First-principles data

formula & symmetry & system & method & remark & result \\
\hline
wurtzite AlN & P63mc & Al on N's site, charge +3, spin 1/2, about C1 symmetry, nucleus: N with 4 Al at 1.81 to 1.89 Å, 3.07 Å from the atom with the most spin & HSE06 & this charge is never the stable one & spin-up minus spin-down p occupation in the atom's PAW sphere 0.039 electrons \\
one Ni atom on a substrate-free 1T-HfS2 single layer with an isolated S vacancy in the upper atomic plane of S & - & relaxed adsorption geometry, approach from above, periodic sheet of 47 atoms & r²SCAN+rVV10 & - & HOMO energy relative to the vacuum level on the atom's side -6.63 eV; bottom empty electronic level, measured from the vacuum level on the side where the atom sits -4.93 eV \\
N2H4* → 2 NH2* on O-precovered Ru(0001) (11.8 O/nm²) & - & surface cell area 1.02 nm² & harmonic transition-state theory on r²SCAN+rVV10//rev-vdW-DF2 & the same calculation in rev-vdW-DF2 missed its lab check on clean surfaces' barriers; the layer rearranges into a higher form than its reference, and a lower one may exist & lg(k_fwd/s⁻¹) at 200 °C 2.9; lg(k_fwd/s⁻¹) at 300 °C 4.6; lg(k_fwd/s⁻¹) at 400 °C 5.8; 300 °C reverse rate constant per site at unit coverages, log10(k/s⁻¹) -4.1 \\
dissociation of adsorbed AlFI3 into adsorbed AlI3 and F on the Al/Ir-terminated IrAl(110) surface & - & - & rev-vdW-DF2 & this method puts whole depositions too far uphill; a bond is so stretched that an adsorbate may be little more than its pieces & Δ_rE for separately adsorbed species 0.91 eV \\
Al-site Ru in the Σ5 (310)/[001] symmetric tilt GB of RuAl with the CsCl structure & - & solute coverage 1.18 atoms/nm² & RPBE & not checked against measurements & lowest segregation energy relative to the same kind of site in bulk RuAl (negative if bound) -0.65 eV \\
gaseous SnMe3⁻ & - & singlet, anion of: trimethyltin & ωB97X-D3(BJ) & - & zero-point energy 2.852 eV \\
a-In–Ga–Zn–O with cation ratio In:Ga:Zn = 1:1:2 & - & Zn atom (bonded to 4 O at 1.92 to 2.03 Å), defect-free quenched configuration #4 & LAK on r²SCAN geometries & such values missed their lab check; a learned potential made the glass & C_Q(⁶⁷Zn) 18.0 MHz \\
bixbyite diindium trioxide & Ia-3 & native O interstitial, charge -1, spin 1/2, about C1 symmetry, nucleus: O with 4 In at 2.10 to 2.42 Å and 1 O at 2.23 Å, 2.23 Å from the atom with the most spin & DD-PBE0 on HSE06 geometries & this charge is never the stable one & ¹⁷O hyperfine coupling (A_xx + A_yy + A_zz)/3 -71.2 MHz; ¹⁷O anisotropic hfi parameter (A∥ − a)/2 -43.5 MHz; ¹⁷O quadrupolar coupling constant C_Q -3.58 MHz; Voronoi spin population of the atom 0.260 electrons \\
SiH3(NMe2) adsorbed on chlorinated monoclinic HfO2(-111), with 2.3 terminal Cl and 6.9 bridging Cl per nm² & - & associative (non-dissociative) adsorption at 0.76 nm⁻² & r²SCAN+rVV10 & not checked against measurements & adsorption energy E_ads (negative = exothermic) -0.43 eV \\
Si DB with three O nearest neighbours near the Si(110)/SiO2 interface (model #2) & - & at a depth of 3.5 Å in amorphous SiO2 from interface 1 & HSE06 & one site in one model; this method missed its lab check & isotropic part of the 29Si hyperfine tensor at the atom with the largest spin, charge state 0 -1208.7 MHz \\
O transfer from adsorbed cyclo[CH(O)CHCH2CH2CHCH] to the Rh(211) surface to form adsorbed chd & - & chd: 1,3-cyclohexadiene & rev-vdW-DF2 & - & d(O–C) at the transition state for the bond being cleaved 1.89 Å; abs(ν_imag) at the TS, rigid slab 318 cm⁻¹; transition-state net Bader charge of the adsorbate -0.65 e; ΔE_ZPE‡ for the forward reaction 0.00 eV \\
the Al vacancy on Al-terminated CsCl-type NiAl(111) & - & ideal cut, lowest-energy termination & r2SCAN & this method missed its lab check on pure metals' adatoms; this ideal face wouldn't be stable in equilibrium & energy barrier to migration 1.20 eV; total activation energy of diffusion (E_form + E_mig), stoichiometric crystal at 300 °C 1.69 eV \\
amorphous In-Ga-Zn oxide (In:Ga:Zn = 1:1:4) & - & Zn atom (bonded to 4 O; 3.09 Å from the defect) at an O vacancy (charge +2; the missing O was bonded to 1 In, 1 Ga and 1 Zn; nearest metals In at 2.2 Å, Zn at 2.3 Å, Ga at 2.8 Å, Zn at 3.1 Å and Zn at 3.4 Å) & HSE06 on r²SCAN geometries & such values missed their lab check; a learned potential made the glass; the sign means little, as η is near 1 & C_Q(⁶⁷Zn) -19.8 MHz \\
electron-attachment-induced cleavage of vapor-phase SOF4 into neutral SOF3 and the atomic fluorine anion & - & - & r²SCAN-D4//ωB97X-D3(BJ) & not checked against measurements & thermodynamic energy threshold E_thr at 0 K 0.25 eV \\
free-standing single layer of 1T-HfSe2 with one adsorbed hydrogen atom & - & - & rev-vdW-DF2 & depends on the cell's size; not checked against measurements & binding energy of the free neutral atom to the sheet (positive if bound) 1.42 eV \\
amorphous InGaZnO4 (cooled at 3 K/ps) & - & O atom (neighbours Ga at 1.84 Å (which has 4 O), In at 2.04 Å (4 O), Zn at 2.05 Å (4 O); 2.81 Å from the defect) at an O vacancy (charge +1; the missing O was bonded to 3 In; nearest metals In at 2.1 Å, In at 2.2 Å, In at 2.3 Å, Zn at 2.9 Å and Ga at 3.4 Å) & LAK on r²SCAN geometries & not checked against measurements; a learned potential made the glass; this form is never the stable one in HSE06 & A_iso(¹⁷O) -53.3 MHz; principal ¹⁷O HFCC (smallest in magnitude) -44.5 MHz; ¹⁷O HFC tensor principal value of intermediate magnitude -44.8 MHz; ¹⁷O hyperfine principal value (largest in magnitude) -70.6 MHz \\
gas-phase dissociative electron attachment e⁻ + AlH(OMe) → AlH⁻ + OCH3 & - & - & r²SCAN-D4//ωB97X-D3(BJ) & not checked against measurements & thermodynamic energy threshold E_thr at 0 K 3.14 eV \\
4H-carborundum & P6_3mc & Ti interstitial, 4H polytype, charge +3, spin 1/2, about Cs symmetry, nucleus: Ti with 6 C at 1.96 to 2.42 Å and 6 Si at 2.23 to 2.54 Å, part of the defect and with the most spin & HSE06 & not checked against measurements & ⁴⁷Ti QCC 38.5 MHz; asymmetry parameter η 0.48 \\
HfAl intermetallic & Cmcm & vacancies created by randomly removing Al atoms, 12% of Al sites, equivalent to 6.2 per 100 total lattice sites, no thermal vibrations, isotropic average & r²SCAN + Kubo-Greenwood on PBEsol geometries & not checked against measurements & ρ_res 100 μΩ·cm; residual electrical resistivity normalized by defect concentration 16 μΩ cm per % of sites \\
polar orthorhombic (Pca21) Hf0.5Zr0.5O2 with Mg on 3.12% of the cation sites and compensating vacancies on 1.56% of the O sites & - & clamped to the polar phase's (001) plane at -3% biaxial strain, in its own lowest orientation, one quasi-random Zr16Hf15MgO63 cell & PBEsol & not checked against measurements & relative energy (polar Pca2_1 film = 0) -58.8 meV per formula unit \\
loss of a neutral Pt atom on electron ionization of gaseous Pt(OH) to leave OH⁺ and 2 free electrons & - & - & ωB97M-V//ωB97X-D3(BJ) & not checked against measurements; a ground state's spin is unsure & thermodynamic energy threshold E_thr at 0 K 15.90 eV \\
diamond cubic elemental silicon & - & As-vacancy complex, charge 0, spin 1/2, about Cs symmetry, nucleus: Si with 4 Si at 2.35 to 2.36 Å, 3.83 Å from the atom with the most spin, mean of 2 alike & r²SCAN on HSE06 geometries & - & Voronoi spin population of the atom 0.037 electrons \\
W2C (tungsten hemicarbide) & P-31m & Ni on the W site & r2SCAN & - & Bader charge on Ni 0.24 e; local magnetic moment on Ni 0.0 μ_B; relaxation volume -2.9 Å3; d_min(Ni-C) 2.01 Å \\
B impurity at a coherent Rh(111)–Ru(0001) interface & - & 1 solute per 0.75 nm², 1:1 surface unit cell match, twist angle 0°, Ru strain -0.6% and -0.6% & RPBE & the same calculation in r2SCAN missed its lab check; an idealized interface, with no sites tried inside the Ru; the conductor would break within itself first & change in ideal work of separation per segregant atom, Rice-Wang thermodynamic model, segregant on the Ru fracture surface (negative if embrittling) 0.31 eV \\
single Cr adatom on free-standing pristine monolayer h-BN under 4% biaxial tensile strain & - & - & rev-vdW-DF2 on r²SCAN+rVV10 geometries & not checked against measurements; assumes that the spin changes freely & cross-layer diffusion barrier starting at the landing site 4.48 eV \\
the aqueous cleavage of the Ge-Ge bond of GeH(GeH3)(SiH3)-GeH3 (a cluster model of SiGe) by F⁻ & - & 3 further explicit waters, etchant at 1 mol/L, direct path with no adduct & ωB97M-V/C-PCM//B3LYP-D4 & this method missed its lab check; no saddle was found, so a constrained structure stands in for it & Gibbs free energy change from the isolated reactants to the first transition state, where the germanium–fluorine bond forms and the germanium–germanium bond breaks, at 25 °C 147.7 kJ mol⁻¹ \\
amorphous In-Ga-O with In:Ga = 2:1 & - & O atom (neighbours Ga at 1.98 Å (which has 6 O), In at 2.10 Å (6 O), In at 2.14 Å (6 O)), defect-free quenched configuration #2 & r2SCAN & not checked against measurements; a learned potential made the glass & O 1s XPS binding energy shift (initial-state approximation) referenced to the mean of all O sites in the defect-free film -0.51 eV \\
H3PO4-aided aqueous reaction of water with the SiO2 model cluster SiF3-OSi(OH)3 that breaks the Si–O bond & - & extra explicit waters: 3, etchant: 1 M, mechanism: associative & PBE0-D3(BJ)/SMD//B3LYP-D4 & this method missed its lab check & largest free energy barrier at 25 °C measured from the reactants or any preceding minimum 43.5 kJ mol⁻¹; lg(k/s⁻¹) per bond from Eyring theory at 25 °C and c(etchant) = 1 mol/L 5.2 \\
(Ca, Hf) co-doped layered hexagonal AlN with 4.17% Ca and 4.17% Hf on the cation sites, layers held flat & - & fully relaxed Al44Ca2Hf2N48 supercell, one special quasi-random structure & HSE06 on r²SCAN+rVV10 geometries & not checked against measurements & E_VBM − E_VBM(wurtzite), aligned at the anions 0.82 eV; conduction band minimum relative to that of the wurtzite phase, anion-aligned 0.04 eV \\
[CoCl2(H2O)4] = [CoCl2(OH)(H2O)2]⁻ + H2O + H⁺ in water & - & - & PBE0-D3(BJ)/SMD//B3LYP-D4 with no outer waters and a literature proton hydration energy & the same calculation in ωB97M-V/SMD missed its lab check; the method's mean absolute error on like measurements is 4.1 log units & −log₁₀ K_a (T = 25 °C) 10.5 \\
Pt/a-SiO2/Pt junction with (111)-oriented electrodes & - & O atom (bonded to 2 Si at 1.61 Å with an angle of 144°; 5.1 Å into the amorphous SiO2 from the electrode's outer plane) in a stack & PBEsol ΔSCF on r²SCAN geometries & atoms' shifts narrowly missed their lab check; one small model of the interface; the stack has a lower, rebuilt form; the oxide's binding energies are probably too high & O 1s core-electron binding energy (CEBE) from the Fermi level, with one-line calibration to experiment 532.24 eV \\
amorphous SiO2 capped with amorphous Al2O3 & - & O atom (bonded to 1 H at 0.97 Å, 1 Si at 1.74 Å and 1 Al at 1.82 Å; bonded to the added H; 1.2 Å into the amorphous SiO2 from the interface) at interstitial H (charge +1; 1.9 Å into the amorphous SiO2 from the interface) in a stack & HSE06 & one small model of the interface & IAO partial charge on O in the ground state -0.77 e \\